First-principles data

Formula, Symmetry, Case, Method, Remark, "ΔP_min, lowest principal value of the transition-state elastic dipole tensor less the orientational average of the ground-state one (P > 0 for expansion) [eV]", "Intermediate principal component of the activation elastic dipole, saddle point minus orientation-averaged ground state (positive if it expands the crystal) [eV]", "Maximum eigenvalue of the elastic dipole difference P_saddle − ⟨P_gs⟩, with ⟨ ⟩ the average over orientations (positive = expansive) [eV]"
4H-CSi, P63mc, "As_i diffusion, path: the lowest for long-range travel within one plane, charge +1", HSE06, a change of spin could lower the barrier; a rival form or path lies close; the supercell may bias an open shell's anisotropy; not checked against measurements, -19.4, -4.5, -2.7
C54-Si2Ti, -, "As–vacancy pair moving on the Si sublattice, path: the lowest for long-range travel along one line", r²SCAN, a rival form or path lies close; not checked against measurements, 0.8, 4.4, 5.7